DFT results

## LaAg5F8 (lanthanum silver fluoride) (space group I-4m2)
DFT-r2SCAN results
powder SHG coefficient: 1.13 pm/V
largest nonlinear optical coefficient d with fundamental and second harmonic polarised in the same direction: 1.54 pm/V
Miller's delta: 0.093 pm/V

## SrMg2Ti2O7 (strontium magnesium titanium oxide) (space group Imm2)
DFT-r2SCAN results
powder SHG coefficient: 9.08 pm/V
largest nonlinear optical coefficient d with fundamental and second harmonic polarised in the same direction: 12.5 pm/V
Miller's delta: 0.200 pm/V